Within AFQMC on cohesion (against r²SCAN), Pb₂ScSbO₆ [Imm2] is found to have a correction by AFQMC to the cohesive energy of 0.06 eV per atom.
SrCa₂P₂ [P3̄m1] was studied in AFQMC on cohesion (against r²SCAN+rVV10), where its correction by AFQMC to the cohesive energy equals -0.31 eV per atom.
KSi₂N₃ [Cmc2₁] was studied in AFQMC on cohesion (against r²SCAN), where its correction by AFQMC to the cohesive energy equals 0.06 eV per atom.
Within AFQMC on cohesion (against r²SCAN), ZnAlPSe [R3m] is found to have a correction by AFQMC to the cohesive energy of 0.06 eV per atom.
SrGe(BO3)2 [R-3] was studied in AFQMC on cohesion (against r²SCAN), where its correction by AFQMC to the cohesive energy equals -0.04 eV per atom.
Within AFQMC on cohesion (against r²SCAN+rVV10), SrO₂ [I4/mmm] is found to have a correction by AFQMC to the cohesive energy of -0.20 eV per atom.
Within AFQMC on cohesion (against r²SCAN), cubic perovskite AgMgF₃ is found to have a correction by AFQMC to the cohesive energy of -0.04 eV per atom.
Within AFQMC on cohesion (against r²SCAN), CdAlSbTe [R3m] is found to have a correction by AFQMC to the cohesive energy of 0.11 eV per atom.
Within AFQMC on cohesion (against r²SCAN), α-quartz SiO2 [P3221] is found to have a correction by AFQMC to the cohesive energy of 0.00 eV per atom.
Within AFQMC on cohesion (against r²SCAN), ZnGaON [Pmc2₁] is found to have a correction by AFQMC to the cohesive energy of 0.05 eV per atom.
Within AFQMC on cohesion (against r²SCAN), ordered Mg₀.₅Hg₀.₅O [R3̄m] is found to have a correction by AFQMC to the cohesive energy of -0.04 eV per atom.
Sr₃AsP₂ [P6̄2m] was studied in AFQMC on cohesion (against r²SCAN+rVV10), where its correction by AFQMC to the cohesive energy equals -0.24 eV per atom.
Within AFQMC on cohesion (against r²SCAN), CuAlTe₂ [I4̄2d] is found to have a correction by AFQMC to the cohesive energy of 0.04 eV per atom.
beta-SnS [Cmcm] was studied in AFQMC on cohesion (against r²SCAN+rVV10), where its correction by AFQMC to the cohesive energy equals -0.04 eV per atom.
galena (PbS) was studied in AFQMC on cohesion (against r²SCAN+rVV10), where its correction by AFQMC to the cohesive energy equals 0.02 eV per atom.
Within AFQMC on cohesion (against r²SCAN), ordered MgSe₀.₈S₀.₂ [Immm] is found to have a correction by AFQMC to the cohesive energy of 0.03 eV per atom.
Cs₂LiTlF₆ [Fm3̄m] was studied in AFQMC on cohesion (against r²SCAN), where its correction by AFQMC to the cohesive energy equals 0.02 eV per atom.
Within AFQMC on cohesion (against r²SCAN), InSbS₄ [P2/m] is found to have a correction by AFQMC to the cohesive energy of 0.09 eV per atom.
Within AFQMC on cohesion (against r²SCAN), Rb₂CdF₄ [I4/mmm] is found to have a correction by AFQMC to the cohesive energy of -0.02 eV per atom.
BaMg₂(PO₄)₂ [P3̄] was studied in AFQMC on cohesion (against r²SCAN), where its correction by AFQMC to the cohesive energy equals -0.04 eV per atom.
Within AFQMC on cohesion (against r²SCAN), Li2O [Fm-3m] is found to have a correction by AFQMC to the cohesive energy of 0.04 eV per atom.